formula  space group  system  method  nuclear quadrupole coupling constant (NQCC) of gallium-69 [MHz]  Voronoi atomic spin population ρ [electrons]
wurtzite GaN  P63mc  Fe on Ga's site next to P on N's site, charge 0, spin 5/2, about C3v symmetry, nucleus: Ga with 4 N at 1.94 to 1.96 Å, 4.8 Å from the atom with the most spin  DD-PBE0 on HSE06 geometries  4.81  0.003